Crystal	Symmetry	Case	Theory	Remark	Result
α-cristobalite SiO2 (101) with silanol number αOH = 4.9 nm⁻² (single silanols)	-	Mo atom (in C8H19MoN2; bonded to H and 2 N, and to O of the surface) of the adsorbed product of the step O-Mo(NtBu)2(NMe2)* → O-MoH(NtBu)2* + MeN=CH2 (earlier: Mo(NtBu)2(NMe2)2 binds at O-H and loses NMe2 as HNMe2), θ = 0.61 nm⁻²	r2SCAN on r2SCAN+rVV10 geometries	the product may have lower forms	Bader charge of Mo (ground state) 2.15 e; Bader charge of Mo (with the core hole, counting its charge) 1.81 e; adsorbate's gain of Bader electrons with the core hole (which overstates the charge transfer) 0.25
bare Mo(110)	-	surface Mo atom (bonded to 10 Mo, and to O of the adsorbate; 0.1 Å above the adsorbate-free surface's top heavy atom) beside intact adsorbed SiMe3(OEt), coverage 0.89 per nm²	r2SCAN on r2SCAN+rVV10 geometries	-	Bader charge of Mo (ground state) 0.16 e; Bader charge of Mo (with the core hole, counting its charge) -0.27 e
Mo on Ti's site in amorphous Ti47N33O20	-	mean over sites	r²SCAN	a learned potential made the glass	Bader charge of Mo 1.16 e; Bader volume of Mo 13.3 Å³; magnetic moment of Mo 0.0 μB; distance from Mo to its nearest atom 2.06 Å
Mo_i in amorphous Ru50Ta50	-	relaxed from the largest voids, site-averaged	r²SCAN	a learned potential made the glass	Bader charge of Mo (at the easiest hop's saddle) 0.05 e; Bader volume of Mo (at the easiest hop's saddle) 16.3 Å³; magnetic moment of Mo (at the easiest hop's saddle) 0.0 μB; distance from Mo to its nearest atom (at the easiest hop's saddle) 2.47 Å
one molybdenum atom on free-standing monolayer 1H-WSe2 with oxygen in place of one selenium of the upper face	-	adsorbed from above	r2SCAN+rVV10	-	Bader charge of Mo 0.42 e; Hirshfeld moment of Mo 5.03 μB; net spin moment 6 μB; shortest Mo-O distance 2.42 Å; shortest Mo-Se distance 2.98 Å; shortest Mo-W distance 3.48 Å
single Mo impurity in phosphosilicate glass at 1 P : 8 Si	-	net charge 0, mean of per-cell minimum-energy sites	r²SCAN	the glass is a bond-switching model	Bader charge of Mo 2.04 e; net spin moment 0 μB
hexagonal TaSi2	P6_222	Mo diffusing by the vacancy mechanism, substitutional on the Ta site, paired with V_Ta	r²SCAN	-	Bader charge of Mo (in the lowest state) 0.24 e; magnetic moment of Mo (in the lowest state) 0.0 μB; relaxation volume (in the lowest state) -7.8 Å³; shortest Mo-Si distance (in the lowest state) 2.56 Å; shortest Mo-Ta distance (in the lowest state) 3.22 Å
Mo_i in amorphous Zn2SiO4	-	in charge state +3, mean value across supercells	r²SCAN	a learned potential made the glass; a saddle is unconfirmed	Bader charge of Mo (at the transition state of migration) 1.83 e; net spin moment (at the transition state of migration) 3 μB; distance from Mo to its nearest atom (at the transition state of migration) 1.94 Å; strain energy of the glass (at the transition state of migration) 7.61 eV
clean (0001) surface of ruthenium	-	Mo atom (in Cl2Mo; bonded to 2 Cl, and to 4 Ru of the surface) of the adsorbed product of the step MoCl3* → MoCl2* + Cl* (earlier: MoCl5 dissociates at its bond to Cl, then the fragment gives Cl to the face), θ = 0.99 nm⁻²	r2SCAN on r2SCAN+rVV10 geometries	the product may have lower forms	Bader charge of Mo (ground state) 1.02 e; Bader charge of Mo (with the core hole, counting its charge) 0.63 e; adsorbate's gain of Bader electrons with the core hole (which overstates the charge transfer) 1.30
bare Pnma-NiSi(010) (shortest cell edge along b)	-	Mo atom (bonded to 6 C, and to Ni of the surface) of intact adsorbed Mo(CO)6, θ = 0.89 nm⁻²	r2SCAN on r2SCAN+rVV10 geometries	the thin slab distorts; the surface is metastable, as it has a lower form; at best metastable, as a reacted form is lower; a bond of the surface opens	Bader charge of Mo (ground state) 1.40 e; Bader charge of Mo (with the core hole, counting its charge) 1.06 e; adsorbate's gain of Bader electrons with the core hole (which overstates the charge transfer) 0.86
one Mo atom on free-standing monolayer 1H-MoS2 with a vacancy of one Mo and all its six S neighbours	-	where the atom settles on the sheet	r2SCAN+rVV10	-	Bader charge of Mo 0.66 e; Hirshfeld moment of Mo 0.00 μB; net spin moment 0 μB; shortest Mo-S distance 2.40 Å; shortest Mo-Mo distance 2.78 Å
Ge(100)-(2×1) with the dangling bond of every dimer atom saturated by one H	-	Mo atom (in ClMoO2; bonded to 2 O and Cl, and to Ge of the surface) of the adsorbed product of the step Ge-H* + MoO2Cl2 → Ge-MoO2Cl* + HCl, θ = 0.78 nm⁻²	r2SCAN on r2SCAN+rVV10 geometries	the product may have lower forms	Bader charge of Mo (ground state) 2.07 e
Mo_i in amorphous Ta50Si20N30	-	relaxed from the largest voids, site-averaged	r²SCAN	a learned potential made the glass	Bader charge of Mo (at rest) 0.29 e; Bader volume of Mo (at rest) 15.3 Å³; magnetic moment of Mo (at rest) 0.0 μB; distance from Mo to its nearest atom (at rest) 2.13 Å
Mo_i in amorphous Ru70Ta30	-	relaxed from the largest voids, site-averaged	r²SCAN	a learned potential made the glass	Bader charge of Mo (at the easiest hop's saddle) 0.55 e; Bader volume of Mo (at the easiest hop's saddle) 14.3 Å³; magnetic moment of Mo (at the easiest hop's saddle) 0.0 μB; distance from Mo to its nearest atom (at the easiest hop's saddle) 2.41 Å
Mo substituting for Ru in amorphous Ru46W28N26	-	average over sites	r²SCAN	a learned potential made the glass	Bader charge of Mo 0.92 e; Bader volume of Mo 12.9 Å³; magnetic moment of Mo 0.0 μB; distance from Mo to its nearest atom 2.01 Å
pristine monoclinic HfO2(-111)	-	Mo atom (in ClMoO2; bonded to 2 O and Cl, and to 2 O of the surface) of the adsorbed product of the step MoO2Cl2 → MoO2Cl* + Cl*, θ = 0.76 nm⁻²	r2SCAN on r2SCAN+rVV10 geometries	the product may have lower forms; less sure, as electrons probably drifted into a level that the hole pulls down	Bader charge of Mo (with the core hole, counting its charge) 2.24 e; adsorbate's gain of Bader electrons with the core hole (which overstates the charge transfer) 0.66
additional Mo atom in organosilicate glass (SiCOH) containing one CH3 group for every three Si	-	net charge 0, mean of per-cell minimum-energy sites	r²SCAN	the glass is a bond-switching model	Bader charge of Mo 0.99 e; net spin moment 4 μB
(OH + H)/Si(100)-(2×1) (one pair per dimer, all OH on one side of the row)	-	Mo atom (in MoO2; bonded to 2 O, and to 2 O of the surface) of the adsorbed product of the step O-H* + O-MoO2Cl* → (O)2MoO2* + HCl (earlier: MoO2Cl2 binds at O-H and loses Cl as HCl), θ = 0.85 nm⁻²	r2SCAN on r2SCAN+rVV10 geometries	the product may have lower forms; less sure, as electrons probably drifted into a level that the hole pulls down	Bader charge of Mo (with the core hole, counting its charge) 2.31 e; adsorbate's gain of Bader electrons with the core hole (which overstates the charge transfer) 0.83
Mo substituting for Zr in amorphous Cu50Zr50	-	average over sites	r²SCAN	a learned potential made the glass	Bader charge of Mo -0.57 e; Bader volume of Mo 21.4 Å³; magnetic moment of Mo 0.0 μB; distance from Mo to its nearest atom 2.75 Å
Mo_i in amorphous MoN	-	relaxed from the largest voids, site-averaged	r²SCAN	a learned potential made the glass	Bader charge of Mo (at the easiest hop's saddle) 1.32 e; Bader volume of Mo (at the easiest hop's saddle) 12.5 Å³; magnetic moment of Mo (at the easiest hop's saddle) 0.0 μB; distance from Mo to its nearest atom (at the easiest hop's saddle) 2.00 Å
HfN	Fm-3m	Mo migration by the interstitial mechanism	r²SCAN	-	Bader charge of Mo (in the lowest state) 0.22 e; magnetic moment of Mo (in the lowest state) 0.0 μB; relaxation volume (in the lowest state) 26.3 Å³; shortest Mo-N distance (in the lowest state) 2.05 Å; shortest Mo-Hf distance (in the lowest state) 2.23 Å
bare, unpassivated (110) GaAs	-	Mo atom (in ClMoO2; bonded to 2 O and Cl, and to As of the surface) of the adsorbed product of the step MoO2Cl2 → MoO2Cl* + Cl*, θ = 0.74 nm⁻²	r2SCAN on r2SCAN+rVV10 geometries	the product may have lower forms	Bader charge of Mo (ground state) 2.09 e
one Mo atom adsorbed on 4% biaxially tensile-strained free-standing pristine graphene	-	where the atom settles on the sheet	r2SCAN+rVV10	-	Bader charge of Mo 0.34 e; shortest Mo-C distance 2.39 Å
2H-MoS2	P6_3/mmc	complex of S-site F and S-site O, 2H stacking, cell parameters taken from experiment, defect charge +1	r²SCAN	-	Bader charge of Mo (mean over 3 atoms 1.8 Å from the defect's centre) 1.45 e; Bader charge of S (mean over 6 atoms 3.4 Å from the defect's centre) -0.61 e; Bader charge of S (mean over 6 atoms 3.6 Å from the defect's centre) -0.60 e
bare β-Ga2O3(010)	-	Mo atom (in ClMoO2; bonded to 2 O and Cl, and to 2 O of the surface) of the adsorbed product of the step MoO2Cl2 → MoO2Cl* + Cl*, coverage 0.73 per nm²	r2SCAN on r2SCAN+rVV10 geometries	the surface is metastable, as it has a lower form; the product may have lower forms; less sure, as electrons probably drifted into a level that the hole pulls down	Bader charge of Mo (with the core hole, counting its charge) 2.33 e; adsorbate's gain of Bader electrons with the core hole (which overstates the charge transfer) 0.76
cubic Cu	Fm-3m	(111) cleavage with Mo replacing Cu atoms at the fracture plane, Mo in the uncleaved crystal, Mo areal density 4.52 nm⁻², i.e. 1 per 4 primitive 2D cells, uncharged cell, interlayer spacing 2.06 Å at the cut	r²SCAN	-	Bader charge of Mo 0.52 e; shortest Mo-Cu distance 2.527 Å; magnetic moment of Mo 1.23 μB; expansion normal to the sheet 0.16 Å
an extra Mo atom in amorphous Si4O5N2	-	charge 0, mean over cells' lowest sites	r²SCAN	a learned potential made the glass	Bader charge of Mo 0.89 e; net spin moment 4 μB
an extra Mo atom in amorphous Ga2O3	-	charge +3, mean over cells' lowest sites	r²SCAN	a learned potential made the glass	Bader charge of Mo 2.02 e; net spin moment 3 μB
amorphous InGaZnO4 with 6.9 OH per nm²	-	Mo atom (in F6Mo; bonded to 6 F, and to O of the surface) of reacted MoF6 (turned into F6MoO (with O from the slab, on In and Zn)), coverage 0.86 per nm²	r2SCAN on r2SCAN+rVV10 geometries	one small patch, and a learned potential made the glass; the surface is metastable, as it has a lower form; other products may be lower; less sure, as electrons probably drifted into a level that the hole pulls down	Bader charge of Mo (with the core hole, counting its charge) 2.68 e; adsorbate's gain of Bader electrons with the core hole (which overstates the charge transfer) 0.80
Mo_i in amorphous Nb2O5	-	in charge state 0, mean value across supercells	r²SCAN	a learned potential made the glass	Bader charge of Mo (at the start of migration) 1.52 e; net spin moment (at the start of migration) 0 μB; distance from Mo to its nearest atom (at the start of migration) 2.03 Å; strain energy of the glass (at the start of migration) 3.29 eV
extra Mo atom in H-free amorphous silicon oxycarbide with 9% C	-	in charge state 0, mean value across supercells	r²SCAN	the glass is a bond-switching model	Bader charge of Mo (at the transition state of migration) 0.69 e; net spin moment (at the transition state of migration) 4 μB; distance from Mo to its nearest atom (at the transition state of migration) 2.17 Å; strain energy of the glass (at the transition state of migration) 3.45 eV
single Mo atom on free-standing ML 1T-ZrS2 with a top-bottom S vacancy pair at the shortest possible separation	-	where the atom settles on the sheet	r2SCAN+rVV10	-	Bader charge of Mo -0.27 e; Hirshfeld moment of Mo 1.25 μB; net spin moment 2 μB; shortest Mo-S distance 2.39 Å; shortest Mo-Zr distance 2.69 Å